When Sc₂HfAgN (P4/mmm, no. 123) is calculated with DFT (r2SCAN), the bulk modulus is 133 GPa.

When TmPt2 (Fd-3m) is calculated with DFT (r2SCAN), the bulk modulus is 187 GPa.